DFT results

CsCoS2 (space group Immm, no. 71) by r²SCAN → formation energy -0.88 eV/atom
BaHfSbP (space group Cm, no. 8) by r2SCAN+SOC (remark: doubtful: it includes the strain energy of another functional's geometry) → formation energy -1.09 eV/atom
ScCo2ZnGe2 (space group P-3m1) by r²SCAN → formation energy -0.35 eV/atom
Ag3PSe4 (space group P-43m, no. 215) by HSE06 (remark: doubtful: it includes the strain energy of another functional's geometry) → formation energy -0.15 eV/atom
AuGaTe2 (space group I-42d) by PBEsol+D3 → formation energy -0.04 eV/atom
ZrTa5Pd2Zn4 (space group I4/mmm, no. 139) by PET-MAD-S 1.6 (machine-learned potential) → formation energy -0.01 eV/atom
Sr3CaS2O2 (space group Cmmm, no. 65) by AM05 → formation energy -2.36 eV/atom
AlGaS2 (space group Cm, no. 8) by HSE06+D3(BJ) → formation energy -0.93 eV/atom
Ca4ZnAl (space group P4/mmm, no. 123) by PET-OMat-S (machine-learned potential) → formation energy -0.16 eV/atom
NaAgTiF6 (space group P312, no. 149) by SevenNet-l3i5+D3(BJ) (machine-learned potential) → formation energy -2.78 eV/atom
CdHfZn4 (space group P6/mmm, no. 191) by PET-OMAD-S (machine-learned potential) → formation energy -0.16 eV/atom
Ti2MnB2 (space group Cmmm, no. 65) by TM (remark: doubtful: it includes the strain energy of another functional's geometry) → formation energy -0.80 eV/atom
Zr3Pt6Fe2Co (space group C2/m, no. 12) by PBEsol → formation energy -0.76 eV/atom
CsBaBr3 (space group I4/mcm, no. 140) by HSE06 → formation energy -2.27 eV/atom
Ba2IrPdO6 (space group Fm-3m) by LDA (remark: not the ground state; doubtful: it includes the strain energy of another functional's geometry) → formation energy -1.91 eV/atom
Rh5Cd (space group P4/mmm, no. 123) by HSE06 → formation energy 0.00 eV/atom